Simulation summary

Task: estimate the B2GP-PLYP-D3(BJ)//ωB97X-D3(BJ) result for gas-phase SiH₂Br₂ fragmenting into SiH₂Br and atomic bromine (remark: not checked against measurements).
Answer: 0 K bond dissociation energy 3.88 eV

Task: estimate the vdW-DF2 result for SnCl₄ on the bare tungsten (110) surface (coverage 0.88 per nm², reacted: split into Sn (on W) and 4 × Cl (on W), 4 Sn-Cl bonds opened) (remark: the same calculation in r2SCAN+rVV10 missed its lab check).
Answer: reactive chemisorption energy, gas-phase reference (negative = exothermic) -6.03 eV

Q: What does r2SCAN+rVV10 give for HfCl₄ on an initially clean TiO₂(001) surface, anatase polymorph (adsorbed as the whole molecule, 0.78 per square nanometre) (remark: not checked against measurements; the real surface's reconstruction is left out; a bond of the surface opens)?
A: The E_slab+ads − E_slab − E_ads,free is -4.10 eV.

Task: estimate the r2SCAN+rVV10 result for the reaction O-H* + RuO4 → O-RuO3(OH)* at a full inhibitor layer of butylphosphonic acid (bound by BuPO3H2 + OH* → PC4H10O3* + H2O; 3.4 per nm²) on a-SiO₂ slab with 4.1 surface OH per nm² (1.45 nm² surface unit cell) (remark: one patch of a glass that a learned potential made; the slab has a lower form).
Answer: shorter reacting H–O bond distance at the saddle point 1.01 Å, larger reactive H-O separation at the transition state 1.60 Å and reacting Ru-O distance at the transition state 2.40 Å

Q: What does r2SCAN-D4//ωB97X-D3(BJ) give for the gas-phase dissociation SiEtCl3 → SiCl3 + C2H5 (remark: not checked against measurements)?
A: The 0 K bond dissociation energy is 3.50 eV.

Q: What does rev-vdW-DF2 give for Al(CH3)3 adsorbed on Al-terminated RuAl(100) precovered with 2.5 acac per nm² (1.61 nm² cell, acac: acetylacetonate)?
A: The maximum Al–C bond distance in the adsorbate is 2.01 Å.

Task: estimate the rev-vdW-DF2 result for atomic Si adsorbed on Ni/Si-terminated NiSi(111) precovered with 7.8 O per nm² (1.16 nm² surface supercell) (remark: the surface itself rearranges; the layer rearranges into a lower form than its reference; the layer has a lower arrangement that the search missed; the search may have missed a lower arrangement of the layer).
Answer: q_Bader(ads) 0.19 e, Δφ on adsorption -0.09 eV and ω_max of the adsorbate (harmonic) 356 1/cm

Task: estimate the BEEF-vdW on rescaled rev-vdW-DF2 geometries result for F-substituted hexagonal MoSi₂(101̄1) (one Mo site, 2.4 Å below the Si-terminated surface) (optimized geometry has F off its nominal site) (remark: the same calculation in rev-vdW-DF2 missed its lab check on pure metals; metastable, as the impurity lies over 1 eV lower away from the site).
Answer: E_sub (F from HF(g) − ½H₂(g), Mo to Mo(s)) 3.18 eV and ΔE_seg (this site minus the equivalent site at 4.6 Å depth) -0.77 eV

Q: What does r2SCAN+rVV10 give for a surface Zr atom (bonded to 6 O; 1.4 Å below the adsorbate-free surface's top heavy atom) beside the adsorbed product of the step OH* + MeSO3H → O3SMe* + H2O on hydroxylated m-ZrO₂(1̄11) at a bridging OH coverage of 4.5 nm⁻² (θ = 0.75 nm⁻²) (remark: the product may have lower forms)?
A: The minimum Zr–O bond length is 1.97 Å and the longest Zr–O bond length is 2.20 Å.

Task: estimate the r2SCAN + Boltzmann transport with a constant mean free path result for LaNi2Sn2 (P4/nmm) (r2SCAN structure) (remark: not checked against measurements).
Answer: transverse orbital magnetoresistance ratio averaged over three axes for field times mean free path of 100 T nm 2.3 %, transverse orbital magnetoresistance ratio averaged over three axes for field times mean free path of 1000 T nm 52 %, longitudinal orbital MR (three-axis average, field × mean free path = 100 T nm) 0.85 % and longitudinal orbital MR (three-axis average, field × mean free path = 1000 T nm) 12 %

Q: What does a collision-limit estimate on r2SCAN-D4//PBE0-D3(BJ) give for the gas-phase reaction [ZnMe(SH)]2 → 2 ZnMe(SH) (remark: not checked against measurements)?
A: The upper bound on log10(k∞/s⁻¹) at 200 °C is 9.6, the upper bound on log10(k∞/s⁻¹) at 300 °C is 11.1 and the upper bound on log10(k∞/s⁻¹) at 400 °C is 12.2.

Q: What does LAK + Boltzmann transport with a constant mean free path give for Zr2Al (I4/mcm) (r2SCAN structure) (remark: the same calculation in r2SCAN missed its lab check)?
A: The nH(295 K) from the magnitude of the mean Hall coefficient is 6.15 ×10²² cm⁻³ and the Hall mobility μH at 295 K per nanometer of mean free path is 0.747 cm2/V·s.

Q: What does harmonic transition-state theory on r2SCAN+rVV10//rev-vdW-DF2 give for chlorine loss from adsorbed SiH₂Cl (SiH₂Cl* → SiH₂* + Cl*) on the Si/Ti-terminated C54-TiSi₂(131) slab with bulk axes a < b < c (remark: the same calculation in rev-vdW-DF2 missed its lab check on barriers)?
A: The log10 of the forward rate constant in s⁻¹ at 200 °C is 10.0, the log10 of the forward rate constant in s⁻¹ at 300 °C is 10.6, the log10 of the forward rate constant in s⁻¹ at 400 °C is 10.9 and the log10 of the reverse rate constant in s⁻¹ at 300 °C, per site at unit coverages is 1.8.

Q: What does r2SCAN-D4//ωB97X-D3(BJ) give for the gas-phase dissociative electron attachment e⁻ + SnMe3(NHMe) → SnMe3 + NHMe⁻ (remark: not checked against measurements)?
A: The 0 K thermochemical limit for the reaction is 2.44 eV.

Q: What does HSE06 ΔSCF on r2SCAN geometries give for an O atom (of a hydroxyl; neighbours Zn at 2.13 Å (which has 4 O), In at 2.20 Å (6 O), In at 2.20 Å (5 O); H at 0.980 Å; 0.98 Å from the defect) at an O vacancy holding two H (charge +2; as one H on metal and a hydroxyl; the missing O was bonded to 2 In and 1 Ga; nearest metals Ga at 1.9 Å, In at 2.0 Å, In at 2.3 Å, Ga at 3.3 Å and Zn at 3.6 Å) in a-InGaZnO₄ model prepared by cooling at 3 K/ps (remark: a learned potential made the glass; without the cell's charged background, about 0.2 eV higher per unit of positive charge)?
A: The O 1s core-level binding energy shift relative to the O average in the defect-free film is 1.97 eV.

Q: What does PBEsol on r2SCAN geometries give for interstitial Mo in amorphous Ni₆₀Nb₄₀ (largest-void insertion with ionic relaxation, mean of the per-site values) (remark: the same calculation in r2SCAN missed its lab check; a learned potential made the glass; some hops end in hardly any well; single hops understate the barrier to diffusion)?
A: The min Em (single hop) is 1.59 eV.